| Compound | Symmetry | Case | Theory | Remark | Result |
|---|---|---|---|---|---|
| Sn2Sr3O7 | I4/mmm, No. 139 | electron carriers | r2SCAN + spin-orbit coupling | - | Seebeck coefficient (1e+18 cm⁻³ doping, 300 K) -360 μV/K; Seebeck coefficient (1e+19 cm⁻³ doping, 300 K) -174 μV/K; Seebeck coefficient (1e+20 cm⁻³ doping, 300 K) -51 μV/K |
| Ca3SiO | Imma | holes | HSE06 + spin-orbit coupling | - | Seebeck coefficient (1e+18 cm⁻³ doping, 300 K) 402 μV/K; Seebeck coefficient (1e+19 cm⁻³ doping, 300 K) 219 μV/K; Seebeck coefficient (1e+20 cm⁻³ doping, 300 K) 78 μV/K; Seebeck coefficient (1e+21 cm⁻³ doping, 300 K) 22 μV/K |
| InAg2BS4 | I-4, No. 82 | electron carriers | HSE06 + spin-orbit coupling | - | Seebeck coefficient (1e+18 cm⁻³ doping, 300 K) -298 μV/K; Seebeck coefficient (1e+19 cm⁻³ doping, 300 K) -124 μV/K; Seebeck coefficient (1e+20 cm⁻³ doping, 300 K) -33 μV/K |
| SnSrS2 | P2_1/c, No. 14 | mobile holes (h⁺) | HSE06 + spin-orbit coupling | - | Seebeck coefficient (1e+18 cm⁻³ doping, 300 K) 399 μV/K; Seebeck coefficient (1e+19 cm⁻³ doping, 300 K) 210 μV/K; Seebeck coefficient (1e+20 cm⁻³ doping, 300 K) 71 μV/K; Seebeck coefficient (1e+21 cm⁻³ doping, 300 K) 36 μV/K |
| bismuth scandium oxide (BiScO3) | C2/c, No. 15 | mobile holes (h⁺) | HSE06 + spin-orbit coupling | - | Seebeck coefficient (1e+18 cm⁻³ doping, 300 K) 633 μV/K; Seebeck coefficient (1e+19 cm⁻³ doping, 300 K) 435 μV/K; Seebeck coefficient (1e+20 cm⁻³ doping, 300 K) 244 μV/K; Seebeck coefficient (1e+21 cm⁻³ doping, 300 K) 98 μV/K |
| Y3Ga5TiO14 | P321 | electrons | HSE06 + spin-orbit coupling | - | Seebeck coefficient (1e+18 cm⁻³ doping, 300 K) -657 μV/K; Seebeck coefficient (1e+19 cm⁻³ doping, 300 K) -460 μV/K; Seebeck coefficient (1e+20 cm⁻³ doping, 300 K) -266 μV/K; Seebeck coefficient (1e+21 cm⁻³ doping, 300 K) -79 μV/K |
| MgBa2SeO6 | Fm-3m, No. 225 | electron carriers | r2SCAN + spin-orbit coupling | - | Seebeck coefficient (1e+18 cm⁻³ doping, 300 K) -355 μV/K; Seebeck coefficient (1e+19 cm⁻³ doping, 300 K) -170 μV/K; Seebeck coefficient (1e+20 cm⁻³ doping, 300 K) -50 μV/K |
| Ga8SbAs7 | F-43m, No. 216 | mobile holes (h⁺) | r2SCAN + spin-orbit coupling | The undoped crystal's own electrons and holes change the coefficient by 10 μV/K or more up to 10¹⁸ per cm³ at 600 K and up to 10¹⁹ at 900 K, and the second set's often at heavier doping and lower temperature too. Those values, of which some even have their sign reversed, hang on the gap, and on giving electrons and holes the same relaxation time. r2SCAN usually makes a gap too narrow. HSE06 gives these bands a gap of 0.83 eV | Seebeck coefficient (1e+18 cm⁻³ doping, 300 K) 419 μV/K; Seebeck coefficient (1e+19 cm⁻³ doping, 300 K) 229 μV/K; Seebeck coefficient (1e+20 cm⁻³ doping, 300 K) 88 μV/K; Seebeck coefficient (1e+21 cm⁻³ doping, 300 K) 35 μV/K |
| sodium orthothiostannate (Na4SnS4) | P-42_1c, No. 114 | electron carriers | HSE06 + spin-orbit coupling | - | Seebeck coefficient (1e+18 cm⁻³ doping, 300 K) -351 μV/K; Seebeck coefficient (1e+19 cm⁻³ doping, 300 K) -167 μV/K; Seebeck coefficient (1e+20 cm⁻³ doping, 300 K) -48 μV/K |
| baryte (barium sulphate) | - | electron carriers | r2SCAN + spin-orbit coupling | - | Seebeck coefficient (1e+18 cm⁻³ doping, 300 K) -403 μV/K; Seebeck coefficient (1e+19 cm⁻³ doping, 300 K) -212 μV/K; Seebeck coefficient (1e+20 cm⁻³ doping, 300 K) -67 μV/K; Seebeck coefficient (1e+21 cm⁻³ doping, 300 K) -49 μV/K |
| BaAl2O4 | P6322 | electrons | r2SCAN + spin-orbit coupling | - | Seebeck coefficient (1e+18 cm⁻³ doping, 300 K) -394 μV/K; Seebeck coefficient (1e+19 cm⁻³ doping, 300 K) -204 μV/K; Seebeck coefficient (1e+20 cm⁻³ doping, 300 K) -67 μV/K |
| Cd2Ba3Sb4 | C2/m, No. 12 | electron carriers | r2SCAN + spin-orbit coupling | The undoped crystal's own electrons and holes change the coefficient by 10 μV/K or more up to 10²⁰ per cm³ at 300 K, up to 10²⁰ at 600 K and up to 10²⁰ at 900 K, and the second set's often at heavier doping and lower temperature too. Those values hang on the overlap, and on giving electrons and holes the same relaxation time. r2SCAN can close a real gap. HSE06 gives these bands no gap | Seebeck coefficient (1e+18 cm⁻³ doping, 300 K) -9 μV/K; Seebeck coefficient (1e+19 cm⁻³ doping, 300 K) -11 μV/K; Seebeck coefficient (1e+20 cm⁻³ doping, 300 K) -28 μV/K; Seebeck coefficient (1e+21 cm⁻³ doping, 300 K) -10 μV/K |
| MgAg2SrF6 | P2_1/c, No. 14 | electron carriers | HSE06 + spin-orbit coupling | - | Seebeck coefficient (1e+18 cm⁻³ doping, 300 K) -410 μV/K; Seebeck coefficient (1e+19 cm⁻³ doping, 300 K) -219 μV/K; Seebeck coefficient (1e+20 cm⁻³ doping, 300 K) -71 μV/K |
| Ti3ZrBa4O12 | I4mm, No. 107 | electron carriers | HSE06 + spin-orbit coupling | - | Seebeck coefficient (1e+18 cm⁻³ doping, 300 K) -503 μV/K; Seebeck coefficient (1e+19 cm⁻³ doping, 300 K) -308 μV/K; Seebeck coefficient (1e+20 cm⁻³ doping, 300 K) -134 μV/K; Seebeck coefficient (1e+21 cm⁻³ doping, 300 K) -54 μV/K |
| spinel In5AgS8 | - | mobile holes (h⁺) | r2SCAN + spin-orbit coupling | The undoped crystal's own electrons and holes change the coefficient by 10 μV/K or more up to 10¹⁹ per cm³ at 600 K and up to 10²⁰ at 900 K, and the second set's often at heavier doping and lower temperature too. Those values, of which some even have their sign reversed, hang on the gap, and on giving electrons and holes the same relaxation time. r2SCAN usually makes a gap too narrow. HSE06 gives these bands a gap of 0.95 eV | Seebeck coefficient (1e+18 cm⁻³ doping, 300 K) 749 μV/K; Seebeck coefficient (1e+19 cm⁻³ doping, 300 K) 552 μV/K; Seebeck coefficient (1e+20 cm⁻³ doping, 300 K) 353 μV/K; Seebeck coefficient (1e+21 cm⁻³ doping, 300 K) 158 μV/K |
| wurtz-kesterite SnZnLi2Se4 | - | mobile holes (h⁺) | r2SCAN + spin-orbit coupling | - | Seebeck coefficient (1e+18 cm⁻³ doping, 300 K) 509 μV/K; Seebeck coefficient (1e+19 cm⁻³ doping, 300 K) 317 μV/K; Seebeck coefficient (1e+20 cm⁻³ doping, 300 K) 159 μV/K; Seebeck coefficient (1e+21 cm⁻³ doping, 300 K) 47 μV/K |
| Ba2NO6H3 | P-62m, No. 189 | electron carriers | HSE06 + spin-orbit coupling | The electrons are so heavy that they may hop rather than move in bands, which the calculation assumes | Seebeck coefficient (1e+18 cm⁻³ doping, 300 K) -679 μV/K; Seebeck coefficient (1e+19 cm⁻³ doping, 300 K) -481 μV/K; Seebeck coefficient (1e+20 cm⁻³ doping, 300 K) -287 μV/K; Seebeck coefficient (1e+21 cm⁻³ doping, 300 K) -120 μV/K |
| Hg4MgTe5 | I-4m2, No. 119 | mobile holes (h⁺) | r2SCAN + spin-orbit coupling | The undoped crystal's own electrons and holes change the coefficient by 10 μV/K or more up to 10¹⁹ per cm³ at 300 K, up to 10¹⁹ at 600 K and up to 10²⁰ at 900 K, and the second set's often at heavier doping and lower temperature too. Those values, of which some even have their sign reversed, hang on the gap, and on giving electrons and holes the same relaxation time. r2SCAN usually makes a gap too narrow. HSE06 gives these bands a gap of 0.22 eV | Seebeck coefficient (1e+18 cm⁻³ doping, 300 K) -29 μV/K; Seebeck coefficient (1e+19 cm⁻³ doping, 300 K) 188 μV/K; Seebeck coefficient (1e+20 cm⁻³ doping, 300 K) 93 μV/K; Seebeck coefficient (1e+21 cm⁻³ doping, 300 K) 29 μV/K |
| CaGa2As2 | P63/mmc | holes | r2SCAN + spin-orbit coupling | The undoped crystal's own electrons and holes change the coefficient by 10 μV/K or more up to 10¹⁸ per cm³ at 600 K and up to 10¹⁹ at 900 K, and the second set's often at heavier doping and lower temperature too. Those values hang on the gap, and on giving electrons and holes the same relaxation time. r2SCAN usually makes a gap too narrow. HSE06 gives these bands a gap of 0.47 eV | Seebeck coefficient (1e+18 cm⁻³ doping, 300 K) 268 μV/K; Seebeck coefficient (1e+19 cm⁻³ doping, 300 K) 108 μV/K; Seebeck coefficient (1e+20 cm⁻³ doping, 300 K) 34 μV/K |
| ZnSrAsF | P4/nmm, No. 129 | electron carriers | HSE06 + spin-orbit coupling | - | Seebeck coefficient (1e+18 cm⁻³ doping, 300 K) -370 μV/K; Seebeck coefficient (1e+19 cm⁻³ doping, 300 K) -185 μV/K; Seebeck coefficient (1e+20 cm⁻³ doping, 300 K) -55 μV/K |
| Cu3POSe3 | Cm, No. 8 | mobile holes (h⁺) | r2SCAN + spin-orbit coupling | The undoped crystal's own electrons and holes change the coefficient by 10 μV/K or more up to 10¹⁸ per cm³ at 600 K and up to 10¹⁹ at 900 K, and the second set's often at heavier doping and lower temperature too. Those values, of which some even have their sign reversed, hang on the gap, and on giving electrons and holes the same relaxation time. r2SCAN usually makes a gap too narrow. HSE06 gives these bands a gap of 1.28 eV | Seebeck coefficient (1e+18 cm⁻³ doping, 300 K) 452 μV/K; Seebeck coefficient (1e+19 cm⁻³ doping, 300 K) 258 μV/K; Seebeck coefficient (1e+20 cm⁻³ doping, 300 K) 100 μV/K; Seebeck coefficient (1e+21 cm⁻³ doping, 300 K) 36 μV/K |
| CuRhO2 | P63/mmc | holes | HSE06 + spin-orbit coupling | - | Seebeck coefficient (1e+18 cm⁻³ doping, 300 K) 729 μV/K; Seebeck coefficient (1e+19 cm⁻³ doping, 300 K) 531 μV/K; Seebeck coefficient (1e+20 cm⁻³ doping, 300 K) 336 μV/K; Seebeck coefficient (1e+21 cm⁻³ doping, 300 K) 155 μV/K |
| Bi3AsTe3 | P2_1/m, No. 11 | electron carriers | r2SCAN + spin-orbit coupling | The undoped crystal's own electrons and holes change the coefficient by 10 μV/K or more up to 10²⁰ per cm³ at 300 K, up to 10²⁰ at 600 K and up to 10²⁰ at 900 K, and the second set's often at heavier doping and lower temperature too. Those values hang on the overlap, and on giving electrons and holes the same relaxation time. r2SCAN can close a real gap. HSE06 gives these bands no gap | Seebeck coefficient (1e+18 cm⁻³ doping, 300 K) -66 μV/K; Seebeck coefficient (1e+19 cm⁻³ doping, 300 K) -69 μV/K; Seebeck coefficient (1e+20 cm⁻³ doping, 300 K) -86 μV/K; Seebeck coefficient (1e+21 cm⁻³ doping, 300 K) -45 μV/K |
| coesite (SiO2) | C2/c | electrons | HSE06 + spin-orbit coupling | - | Seebeck coefficient (1e+18 cm⁻³ doping, 300 K) -396 μV/K; Seebeck coefficient (1e+19 cm⁻³ doping, 300 K) -206 μV/K; Seebeck coefficient (1e+20 cm⁻³ doping, 300 K) -65 μV/K |
| BiSb3S6 | P21/m | holes | HSE06 + spin-orbit coupling | - | Seebeck coefficient (1e+18 cm⁻³ doping, 300 K) 609 μV/K; Seebeck coefficient (1e+19 cm⁻³ doping, 300 K) 411 μV/K; Seebeck coefficient (1e+20 cm⁻³ doping, 300 K) 214 μV/K; Seebeck coefficient (1e+21 cm⁻³ doping, 300 K) 21 μV/K |
| γ-germanium monoselenide | P6_3mc, No. 186 | mobile holes (h⁺) | r2SCAN + spin-orbit coupling | The undoped crystal's own electrons and holes change the coefficient by 10 μV/K or more up to 10¹⁹ per cm³ at 300 K, up to 10²⁰ at 600 K and up to 10²⁰ at 900 K, and the second set's often at heavier doping and lower temperature too. Those values, of which some even have their sign reversed, hang on the gap, and on giving electrons and holes the same relaxation time. r2SCAN usually makes a gap too narrow. HSE06 gives these bands a gap of 0.21 eV | Seebeck coefficient (1e+18 cm⁻³ doping, 300 K) -93 μV/K; Seebeck coefficient (1e+19 cm⁻³ doping, 300 K) 123 μV/K; Seebeck coefficient (1e+20 cm⁻³ doping, 300 K) 80 μV/K |
| SnS2 | R-3m | electrons | r2SCAN + spin-orbit coupling | - | Seebeck coefficient (1e+18 cm⁻³ doping, 300 K) -555 μV/K; Seebeck coefficient (1e+19 cm⁻³ doping, 300 K) -358 μV/K; Seebeck coefficient (1e+20 cm⁻³ doping, 300 K) -168 μV/K; Seebeck coefficient (1e+21 cm⁻³ doping, 300 K) -32 μV/K |
| Ca3LiSbO6 | R-3c, No. 167 | mobile holes (h⁺) | HSE06 + spin-orbit coupling | - | Seebeck coefficient (1e+18 cm⁻³ doping, 300 K) 760 μV/K; Seebeck coefficient (1e+19 cm⁻³ doping, 300 K) 562 μV/K; Seebeck coefficient (1e+20 cm⁻³ doping, 300 K) 365 μV/K; Seebeck coefficient (1e+21 cm⁻³ doping, 300 K) 178 μV/K |
| octalithium stannate (Li8SnO6) | R-3, No. 148 | mobile holes (h⁺) | r2SCAN + spin-orbit coupling | - | Seebeck coefficient (1e+18 cm⁻³ doping, 300 K) 778 μV/K; Seebeck coefficient (1e+19 cm⁻³ doping, 300 K) 580 μV/K; Seebeck coefficient (1e+20 cm⁻³ doping, 300 K) 382 μV/K; Seebeck coefficient (1e+21 cm⁻³ doping, 300 K) 193 μV/K |
| PbTi2O5 | Pmmn | holes | r2SCAN + spin-orbit coupling | - | Seebeck coefficient (1e+18 cm⁻³ doping, 300 K) 624 μV/K; Seebeck coefficient (1e+19 cm⁻³ doping, 300 K) 426 μV/K; Seebeck coefficient (1e+20 cm⁻³ doping, 300 K) 235 μV/K; Seebeck coefficient (1e+21 cm⁻³ doping, 300 K) 80 μV/K |
| Bi6TeO12 | R-3, No. 148 | electron carriers | HSE06 + spin-orbit coupling | - | Seebeck coefficient (1e+18 cm⁻³ doping, 300 K) -629 μV/K; Seebeck coefficient (1e+19 cm⁻³ doping, 300 K) -431 μV/K; Seebeck coefficient (1e+20 cm⁻³ doping, 300 K) -233 μV/K; Seebeck coefficient (1e+21 cm⁻³ doping, 300 K) -55 μV/K |
| InBa4SbO8 | Cmmm, No. 65 | electron carriers | r2SCAN + spin-orbit coupling | - | Seebeck coefficient (1e+18 cm⁻³ doping, 300 K) -381 μV/K; Seebeck coefficient (1e+19 cm⁻³ doping, 300 K) -192 μV/K; Seebeck coefficient (1e+20 cm⁻³ doping, 300 K) -59 μV/K |